r2SCAN-D4//PBE0-D3(BJ) gives the gas-phase reaction MoHCl3 → MoCl2 + HCl (remark: not checked against measurements) a ΔH_298K for the reaction of 214.7 kJ/mol.

CCSD(T)//PBE0-D3(BJ) gives the gas-phase reaction Si2Cl6 + H2O → SiCl3(OH) + SiHCl3 (remark: not checked against measurements) a ΔH_298K for the reaction of -112.1 kJ/mol.